With TPSS, we obtain for IrPtRu2Ni4Si4 (I4mm, #107) (remark: doubtful: it includes the strain energy of another functional's geometry) an E_f of -0.53 eV atom⁻¹.
With PET-OMAD-S (machine-learned potential), we obtain for Zr2PdN (R3m) an average volume per atom of 15.2 Å3/atom.